1. elementary step Zn(C2H5)(acac)* ⟶ C2H5* + Zn(acac)* on a Co(0001) slab, acac: acetylacetonate: harmonic transition-state theory on optB88-vdW//rev-vdW-DF2 (remark: the same calculation in rev-vdW-DF2 missed its lab check on barriers; a bond is so stretched that an adsorbate may be little more than its pieces) log10(kf/s⁻¹) at 200 °C 10.8, log10(kf/s⁻¹) at 300 °C 11.2, log10(kf/s⁻¹) at 400 °C 11.5
2. reaction Ni(CO)4* → Ni(CO)3* + CO* on Ni-terminated δ-Ni2Si(100) (axes b < a < c) precovered with 2.9 N(CH3)2 per nm², in-plane cell area 1.05 nm²: harmonic transition-state theory on optB88-vdW//rev-vdW-DF2 (remark: the same calculation in rev-vdW-DF2 missed its lab check on clean surfaces' barriers; the layer rearranges into a higher form than its reference, and a lower one may exist; an adsorbed state may be short-lived; it may split as it lands; the saddle is mainly another motion than the bond's breaking; may be too fast, as any rise to the separated fragments isn't counted) log10(kf/s⁻¹) at 200 °C 12.6, log10(kf/s⁻¹) at 300 °C 12.6, log10(kf/s⁻¹) at 400 °C 12.6
3. Si2Cl6* → SiCl2SiCl3* + Cl* on Br-precovered, Si-terminated TaSi2(10-12) (6.5 Br/nm²), in-plane cell area 1.53 nm²: harmonic transition-state theory on rev-vdW-DF2 (remark: this method missed its lab check on clean surfaces' barriers; the barrier may be too high, as the path starts above the reactants' lowest state; the layer rearranges into a higher form than its reference, and a lower one may exist; DFT didn't follow the whole path; may be too fast, as any rise to the separated fragments isn't counted) log10(kf/s⁻¹) at 200 °C -11.8, log10(kf/s⁻¹) at 300 °C -7.7, log10(kf/s⁻¹) at 400 °C -4.7, common logarithm of the reaction probability per surface collision from the gas phase at 300 °C, layer blocking not included -21.3
4. surface reaction Al(acac)(CH3)* → Al(acac)* + CH3* at the Rh(100) surface, acac: acetylacetonate: harmonic transition-state theory on r²SCAN+rVV10//rev-vdW-DF2 (remark: the same calculation in rev-vdW-DF2 missed its lab check on barriers) log10(kf/s⁻¹) at 200 °C 5.4, log10(kf/s⁻¹) at 300 °C 6.5, log10(kf/s⁻¹) at 400 °C 7.3, log10 of the reverse rate constant in s⁻¹ at 300 °C, per site at unit coverages 8.0
5. reaction AlH2(N(CH3)3)* → AlH2* + N(CH3)3* on Al/Cu-terminated θ-CuAl2(101): harmonic transition-state theory on rev-vdW-DF2 (remark: this method missed its lab check on barriers) log10(kf/s⁻¹) at 200 °C 6.7, log10(kf/s⁻¹) at 300 °C 8.0, log10(kf/s⁻¹) at 400 °C 8.9, log10 of the reverse rate constant in s⁻¹ at 300 °C, per site at unit coverages 8.4
6. conversion of the ring species cyclo[C(CH2CH3)CH2CH2CH2CH2]* to cyclo[C(CH2CH3)CH2CH2CH2CH]* with release of H* onto Ir(100): harmonic transition-state theory on r²SCAN+rVV10//rev-vdW-DF2 (remark: the same calculation in rev-vdW-DF2 missed its lab check on barriers) log10(kf/s⁻¹) at 200 °C 11.7, log10(kf/s⁻¹) at 300 °C 11.9, log10(kf/s⁻¹) at 400 °C 12.1, log10 of the reverse rate constant in s⁻¹ at 300 °C, per site at unit coverages 3.7
7. dissociation of adsorbed Al(CH3CH(CH2)CH3)3 into Al(CH3CH(CH2)CH3)2* plus CH3CH(CH2)CH3* on mixed Al/Ni-terminated NiAl(110) preloaded with 1.8 CH2CHCH2 per square nanometre, in-plane cell area 1.64 nm²: harmonic transition-state theory on RPBE//rev-vdW-DF2 (remark: the barrier may be too high, as the path starts above the reactants' lowest state; the saddle has no imaginary mode on a rigid slab; the layer rearranges into a higher form than its reference, and a lower one may exist; may be too fast, as any rise to the separated fragments isn't counted; the reactant is unbound in this method, so this means little) log10(kf/s⁻¹) at 200 °C 4.5, log10(kf/s⁻¹) at 300 °C 5.8, log10(kf/s⁻¹) at 400 °C 6.6
8. reaction Ru(C2H5)Cp(CO)2* + O* → Ru(C2H5)Cp(CO)* + CO2* on Ru(0001) precovered with 7.5 O per nm², in-plane cell area 1.59 nm²: harmonic transition-state theory on RPBE//rev-vdW-DF2 (remark: an adsorbed state may be short-lived; the barrier may be far too high, as the path may not begin at the reactant's lowest pose; the barrier may be too low, as DFT didn't follow the whole path; may be too fast, as any rise to the separated fragments isn't counted) common logarithm of the rate constant of the forward reaction in s⁻¹ per site, at 200 °C and unit coverages -11.1, common logarithm of the rate constant of the forward reaction in s⁻¹ per site, at 300 °C and unit coverages -6.9, common logarithm of the rate constant of the forward reaction in s⁻¹ per site, at 400 °C and unit coverages -3.9
9. elementary step NH3(ads) + Cl(ads) → NH2(ads) + HCl(ads) on the Al-terminated (10-11) surface of Ni2Al3: harmonic transition-state theory on optB88-vdW//rev-vdW-DF2 (remark: the same calculation in rev-vdW-DF2 missed its lab check on barriers; a lower minimum lies just before the saddle) common logarithm of the rate constant of the forward reaction in s⁻¹ per site, at 200 °C and unit coverages -3.6, common logarithm of the rate constant of the forward reaction in s⁻¹ per site, at 300 °C and unit coverages -0.9, common logarithm of the rate constant of the forward reaction in s⁻¹ per site, at 400 °C and unit coverages 1.0
10. elementary step Pt(CH3)2(CO)2* + H* → Pt(CH3)(CO)2* + CH4* on Pt(111): harmonic transition-state theory on r²SCAN+rVV10//rev-vdW-DF2 (remark: the same calculation in rev-vdW-DF2 missed its lab check on barriers) common logarithm of the rate constant of the forward reaction in s⁻¹ per site, at 200 °C and unit coverages 4.0, common logarithm of the rate constant of the forward reaction in s⁻¹ per site, at 300 °C and unit coverages 5.7, common logarithm of the rate constant of the forward reaction in s⁻¹ per site, at 400 °C and unit coverages 6.9
11. cleavage of Zr(C2H5)I3* into Zr(C2H4)I3* + H* on a D0₂₃ ZrAl3(110) slab terminated by Al: harmonic transition-state theory on rev-vdW-DF2 (remark: this method missed its lab check on barriers; the barrier may be too low, as DFT didn't follow the whole path) log10(kf/s⁻¹) at 200 °C 6.8, log10(kf/s⁻¹) at 300 °C 7.9, log10(kf/s⁻¹) at 400 °C 8.7, log10 of the reverse rate constant in s⁻¹ at 300 °C, per site at unit coverages 7.0
12. CH2CCH* → CH2* + CHC* on Hf/N-terminated HfN(100): harmonic transition-state theory on r²SCAN+rVV10//rev-vdW-DF2 (remark: the same calculation in rev-vdW-DF2 missed its lab check on barriers) log10(kf/s⁻¹) at 200 °C 1.1, log10(kf/s⁻¹) at 300 °C 3.1, log10(kf/s⁻¹) at 400 °C 4.5, log10 of the reverse rate constant in s⁻¹ at 300 °C, per site at unit coverages 7.6
13. cleavage of bromine from surface-bound SiBrI, with SiI and Br both staying adsorbed, on Mo5Si3(110) terminated by silicon: harmonic transition-state theory on optB88-vdW//rev-vdW-DF2 (remark: the same calculation in rev-vdW-DF2 missed its lab check on barriers) log10(kf/s⁻¹) at 200 °C 6.2, log10(kf/s⁻¹) at 300 °C 7.3, log10(kf/s⁻¹) at 400 °C 8.1, log10 of the reverse rate constant in s⁻¹ at 300 °C, per site at unit coverages 3.5
14. decomposition of MoBr4* to MoBr3* + Br* over silicon-terminated tetragonal MoSi2(112) with preadsorbed chlorine (8.1 atoms/nm²), in-plane cell area 1.24 nm²: harmonic transition-state theory on RPBE//rev-vdW-DF2 (remark: the surface itself rearranges; the layer has a lower arrangement that the search missed; the saddle has no imaginary mode on a rigid slab; the layer rearranges into a higher form than its reference, and a lower one may exist; may include a further rebuilding of the surface; may be too fast, as any rise to the separated fragments isn't counted; the reactant is unbound in this method, so this means little) log10(kf/s⁻¹) at 200 °C -21.6, log10(kf/s⁻¹) at 300 °C -16.1, log10(kf/s⁻¹) at 400 °C -12.2
15. the reaction Cu(P(CH3)3)(Cp)* + H* → Cu(P(CH3)3)* + CpH* on Al/Cu-terminated η2-CuAl(001) (axes b < c < a): harmonic transition-state theory on optB88-vdW//rev-vdW-DF2 (remark: the same calculation in rev-vdW-DF2 missed its lab check on barriers; the saddle is only one stage's, and another may be higher; DFT didn't follow the whole path) common logarithm of the rate constant of the forward reaction in s⁻¹ per site, at 200 °C and unit coverages 6.4, common logarithm of the rate constant of the forward reaction in s⁻¹ per site, at 300 °C and unit coverages 7.4, common logarithm of the rate constant of the forward reaction in s⁻¹ per site, at 400 °C and unit coverages 8.2, log10 of the reverse rate constant in s⁻¹ at 300 °C, per site at unit coverages 0.9
16. reaction MoCp2Cl2* → MoCpCl2* + (Cp)* on Mo(110) precovered with 6.8 Cl per nm², in-plane cell area 1.75 nm²: harmonic transition-state theory on RPBE//rev-vdW-DF2 (remark: an adsorbed state may be short-lived; the path may rise further; only an estimate, as no saddle converged; may be too fast, as any rise to the separated fragments isn't counted; the reactant is unbound in this method, so this means little) log10(kf/s⁻¹) at 200 °C -6.2, log10(kf/s⁻¹) at 300 °C -3.0, log10(kf/s⁻¹) at 400 °C -0.7
17. SiH2I2* → SiHI2* + H* on Si-terminated C54-TiSi2(111) with preadsorbed N(CH3)2 at 3.7 nm⁻², in-plane cell area 1.36 nm²: harmonic transition-state theory on r²SCAN+rVV10//rev-vdW-DF2 (remark: the same calculation in rev-vdW-DF2 missed its lab check on clean surfaces' barriers; it may split as it lands) log10(kf/s⁻¹) at 200 °C 2.5, log10(kf/s⁻¹) at 300 °C 4.4, log10(kf/s⁻¹) at 400 °C 5.8
18. CHNC* → CH* + CN* on Al/Ru-terminated RuAl(110): harmonic transition-state theory on rev-vdW-DF2 (remark: this method missed its lab check on barriers) log10(kf/s⁻¹) at 200 °C 9.5, log10(kf/s⁻¹) at 300 °C 10.1, log10(kf/s⁻¹) at 400 °C 10.5, log10 of the reverse rate constant in s⁻¹ at 300 °C, per site at unit coverages 0.9
19. reaction AlCl3* → AlCl2* + Cl* on Al-terminated γ-TiAl(110) precovered with 6.6 I per nm², in-plane cell area 1.37 nm²: harmonic transition-state theory on optB88-vdW//rev-vdW-DF2 (remark: the same calculation in rev-vdW-DF2 missed its lab check on clean surfaces' barriers; the surface itself rearranges; the barrier may be far too high, as the path may not begin at the reactant's lowest pose; may include a further rebuilding of the surface; may be too fast, as any rise to the separated fragments isn't counted) log10(kf/s⁻¹) at 200 °C 1.5, log10(kf/s⁻¹) at 300 °C 3.3, log10(kf/s⁻¹) at 400 °C 4.5
20. reaction Ti(N(CH3)2)2Cl2* + SiCl3* → Ti(N(CH3)2)2Cl* + SiCl4* on Si/Ti-terminated Ti5Si3(0001): harmonic transition-state theory on r²SCAN+rVV10//rev-vdW-DF2 (remark: the same calculation in rev-vdW-DF2 missed its lab check on barriers; run without spin, with rev-vdW-DF2's change with spin added; the program warned about an electronic state; the barrier may be far too high, as the path may not begin at the reactant's lowest pose; further bonds break past the saddle) common logarithm of the rate constant of the forward reaction in s⁻¹ per site, at 200 °C and unit coverages -7.5, common logarithm of the rate constant of the forward reaction in s⁻¹ per site, at 300 °C and unit coverages -4.0, common logarithm of the rate constant of the forward reaction in s⁻¹ per site, at 400 °C and unit coverages -1.5, log10 of the reverse rate constant in s⁻¹ at 300 °C, per site at unit coverages 5.8
21. dissociation of adsorbed AlI3 into AlI2* and I* on the Al/Ir-terminated (110) surface of IrAl at an I precoverage of 4.9 nm⁻², in-plane cell area 1.02 nm²: harmonic transition-state theory on rev-vdW-DF2 (remark: this method missed its lab check on clean surfaces' barriers; may be too fast, as any rise to the separated fragments isn't counted) log10(kf/s⁻¹) at 200 °C 7.5, log10(kf/s⁻¹) at 300 °C 8.4, log10(kf/s⁻¹) at 400 °C 9.0
22. *Si3H8 + *Br → *SiH3SiH2SiH2 + *HBr on tetragonal WSi2(112), Si-terminated, with 6.4 Br/nm² preadsorbed, in-plane cell area 1.24 nm²: harmonic transition-state theory on r²SCAN+rVV10//rev-vdW-DF2 (remark: the same calculation in rev-vdW-DF2 missed its lab check on clean surfaces' barriers; the surface itself rearranges; the layer rearranges into a higher form than its reference, and a lower one may exist; the layer has a lower arrangement that the search missed; the barrier may be too high, as the path starts above the reactants' lowest state) common logarithm of the rate constant of the forward reaction in s⁻¹ per site, at 200 °C and unit coverages -14.4, common logarithm of the rate constant of the forward reaction in s⁻¹ per site, at 300 °C and unit coverages -9.9, common logarithm of the rate constant of the forward reaction in s⁻¹ per site, at 400 °C and unit coverages -6.7
23. dissociation of adsorbed CHCC to adsorbed CH and C2 on N-terminated ε-TaN(10-11): harmonic transition-state theory on r²SCAN+rVV10//rev-vdW-DF2 (remark: the same calculation in rev-vdW-DF2 missed its lab check on barriers) log10(kf/s⁻¹) at 200 °C -1.4, log10(kf/s⁻¹) at 300 °C 0.9, log10(kf/s⁻¹) at 400 °C 2.6, log10 of the reverse rate constant in s⁻¹ at 300 °C, per site at unit coverages -6.8
24. the reaction Co(PF3)* → Co* + PF3* on Co/Si-terminated CoSi2(110): harmonic transition-state theory on optB88-vdW//rev-vdW-DF2 (remark: the same calculation in rev-vdW-DF2 missed its lab check on barriers) log10(kf/s⁻¹) at 200 °C 3.8, log10(kf/s⁻¹) at 300 °C 5.4, log10(kf/s⁻¹) at 400 °C 6.4, log10 of the reverse rate constant in s⁻¹ at 300 °C, per site at unit coverages 3.4